{"formula": "trigonal AmCs₂F₆", "sg": "P3̄m1, no. 164", "xc": "r2SCAN", "sizes of spin moments (with spin-orbit coupling, Am) [μB]": 4.30, "net spin moment (with spin-orbit coupling) [μB per formula unit]": 4.84}
{"formula": "trigonal Mn₃LiS₄F₂", "sg": "P3̄m1, no. 164", "xc": "r2SCAN+rVV10", "interband ε2 (3 eV)": 4.9, "interband ε2 (5 eV)": 4.1}
{"formula": "rhombohedral Np₃CeNa₄S₈", "sg": "R3̄m, no. 166", "xc": "r2SCAN", "site moments (Ce) [μB]": 1.04, "site moments (Np) [μB]": 3.65}
{"formula": "monoclinic CuNdS₂", "sg": "P2₁/c, no. 14", "xc": "r2SCAN", "energy of formation [eV/atom]": -1.61}
{"formula": "rhombohedral NpLiBr₆", "sg": "R3̄, no. 148", "xc": "r2SCAN+U", "energy of formation [eV/atom]": -1.35}
{"formula": "hexagonal Fe₄TmB", "sg": "P6/mmm, no. 191", "xc": "r2SCAN", "field gradient Vzz (B) [×10²¹ V/m²]": -0.69, "field gradient's asymmetry (B)": 0.00, "quadrupole coupling size (B) [MHz]": 0.678, "highest NQR line (B) [MHz]": 0.339}
{"formula": "tetragonal Al₂La₅As", "sg": "I4/mcm, no. 140", "xc": "r2SCAN", "mean Bader charge (La) [e]": 0.95, "mean Bader charge (Al) [e]": -1.47, "mean Bader charge (As) [e]": -1.79}
{"formula": "hexagonal Ga₃Zn₃Pd₂Rh", "sg": "P6̄2m, no. 189", "xc": "r2SCAN", "remark": "metallic, and in good metals electrons carry most of the heat", "bulk over shear modulus": 3.95, "longitudinal sound speed [km/s]": 4.26, "transverse sound speed [km/s]": 1.85, "mean sound speed [km/s]": 2.09, "Debye temperature [K]": 255, "minimum lattice thermal conductivity [W/(m K)]": 0.74}
{"formula": "CsKTl2Cl8", "sg": "I-4", "xc": "r2SCAN+rVV10", "mean Bader basin volume (Cs) [Å³]": 35.8, "mean Bader basin volume (K) [Å³]": 21.7, "mean Bader basin volume (Tl) [Å³]": 20.7, "mean Bader basin volume (Cl) [Å³]": 34.2}
{"formula": "tetragonal FeMgSi₄O₁₀", "sg": "P4/ncc, no. 130", "xc": "r2SCAN+U", "density [g/cm³]": 3.03}
{"formula": "tetragonal Sn₄ZnRh₃Sr₂", "sg": "P4̄m2, no. 115", "xc": "r2SCAN", "electrons per atom (filled shells, Sn 5p)": 3.0, "band centre from the Fermi level (filled shells, Sn 5p) [eV]": -2.86}
{"formula": "orthorhombic Fe₁₄MoSi", "sg": "Cmmm, no. 65", "xc": "r2SCAN", "nearest neighbours (Fe–Fe) [Å]": 2.45, "nearest neighbours (Fe–Si) [Å]": 2.49, "nearest neighbours (Mo–Fe) [Å]": 2.49}
{"formula": "monoclinic PuTl₂RbCl₈", "sg": "P2/m, no. 10", "xc": "HSE06", "calculated least direct gap [eV]": 0.43}
{"formula": "Sn3Bi4", "sg": "P-43m", "xc": "r2SCAN+rVV10", "band centre from the valence band top (filled shells, Bi 6p) [eV]": -2.31}
{"formula": "tetragonal PdNiNb₂", "sg": "P4/mmm, no. 123", "xc": "r2SCAN", "resistivity times mean free path along worst axis [×10⁻¹⁶ Ω m²]": 7.71}
{"formula": "triclinic Hf₂ON₂", "sg": "P1, no. 1", "xc": "r2SCAN shifted to the HSE06 gap", "onset of direct absorption at 1 per μm [eV]": 3.74, "calculated onset above band gap [eV]": 0.61, "onset of direct absorption at 10 per μm [eV]": 4.24, "direct absorption at 589 nm [per μm]": 0.00, "efficiency of an ideal solar cell 0.5 μm thick by direct absorption [%]": 0.8}
{"formula": "orthorhombic MnSbS₃", "sg": "Pnma, no. 62", "xc": "r2SCAN+rVV10", "log moment slope with log volume": 0.18, "hydrostatic bulk modulus [GPa]": 37.7}
{"formula": "rhombohedral ordered AgI₀.₈Cl₀.₂", "sg": "R3m, no. 160", "xc": "r2SCAN+rVV10", "energy of formation [eV/atom]": -0.30}
{"formula": "monoclinic PdMgP", "sg": "P2₁/m, no. 11", "xc": "r2SCAN", "resistivity times mean free path along worst axis [×10⁻¹⁶ Ω m²]": 33.9}
{"formula": "orthorhombic Ir₅Cr₂V", "sg": "Immm, no. 71", "xc": "r2SCAN", "remark": "metallic, and in good metals electrons carry most of the heat", "bulk over shear modulus": 1.53, "longitudinal sound speed [km/s]": 5.67, "transverse sound speed [km/s]": 3.35, "mean sound speed [km/s]": 3.71, "Debye temperature [K]": 462, "minimum lattice thermal conductivity [W/(m K)]": 1.2}
{"formula": "monoclinic HfF₄·3H₂O", "sg": "P2₁/c, no. 14", "xc": "r2SCAN+rVV10", "elastic constant (C44) [GPa]": 23.7, "elastic constant (C55) [GPa]": 11.7, "elastic constant (C66) [GPa]": 10.3, "elastic constant (C15) [GPa]": -2.1, "elastic constant (C25) [GPa]": -12.3, "elastic constant (C35) [GPa]": -14.1}
{"formula": "trigonal IrScBiO₆", "sg": "P3̄1c, no. 163", "xc": "r2SCAN with spin–orbit coupling", "magnetic anisotropy constant [MJ/m³]": 3.92, "magnetic anisotropy energy [meV per magnetic atom]": 2.9}
{"formula": "trigonal GaIn₆Mg₁₀", "sg": "P3̄1m, no. 162", "xc": "r2SCAN", "volume [Å³/atom]": 22.9}
{"formula": "L10 AuAg", "sg": "P4/mmm, no. 123", "xc": "r2SCAN", "mean Bader charge (Ag) [e]": 0.22, "mean Bader charge (Au) [e]": -0.22}
{"formula": "rhombohedral Rh₁₂LaB₆", "sg": "R3̄m, no. 166", "xc": "r2SCAN", "volume [Å³/atom]": 12.6}
{"formula": "C18H20N2NiO4", "sg": "P-1", "xc": "r2SCAN+rVV10", "field gradient Vzz (N) [×10²¹ V/m²]": 8.64, "field gradient's asymmetry (N)": 0.31, "quadrupole coupling size (N) [MHz]": 4.27, "highest NQR line (N) [MHz]": 3.54, "field gradient Vzz (Ni) [×10²¹ V/m²]": -19.8, "field gradient's asymmetry (Ni)": 0.30}
{"formula": "Zr3Ta4", "sg": "I4/mmm", "xc": "r2SCAN", "electrons per atom (filled shells, Zr 4d)": 3.1, "band centre from the Fermi level (filled shells, Zr 4d) [eV]": -1.44, "electrons per atom (filled shells, Ta 5d)": 4.0, "band centre from the Fermi level (filled shells, Ta 5d) [eV]": -1.64}
{"formula": "Mg2ScUO6", "sg": "R3", "xc": "r2SCAN+U", "mean Bader charge (Mg) [e]": 1.75, "mean Bader charge (Sc) [e]": 2.12, "mean Bader charge (U) [e]": 2.81, "mean Bader charge (O) [e]": -1.41}
{"formula": "monoclinic Rb₂SiH₂F₄", "sg": "C2/m, no. 12", "xc": "r2SCAN", "field gradient Vzz (Rb) [×10²¹ V/m²]": 1.39, "field gradient's asymmetry (Rb)": 0.87, "quadrupole coupling size (Rb) [MHz]": 4.48, "highest NQR line (Rb) [MHz]": 2.51, "field gradient Vzz (Si) [×10²¹ V/m²]": -8.89, "field gradient's asymmetry (Si)": 0.02}
{"formula": "tetragonal PdCo₂Ge₂", "sg": "P4/mbm, no. 127", "xc": "r2SCAN", "largest spin moment within a sphere [μB]": 0.63, "mean spin splitting in the top 1 eV of filled states [eV]": 0.052, "mean spin splitting in the bottom 1 eV of empty states [eV]": 0.069}
{"formula": "rhombohedral Ti₅AuN₄", "sg": "R3̄m, no. 166", "xc": "r2SCAN", "states at the Fermi level per eV per atom of its element (Au 5d)": 0.15, "states at the Fermi level per eV per atom of its element (Ti 3d)": 1.01, "states at the Fermi level per eV per atom of its element (N 2p)": 0.15}
{"formula": "hexagonal Cd₂Th", "sg": "P6/mmm, no. 191", "xc": "r2SCAN", "absorption of a small sphere in water (400 to 700 nm) [μm²/μm³]": 17, "absorption of a small sphere in water (700 to 1350 nm) [μm²/μm³]": 3.7}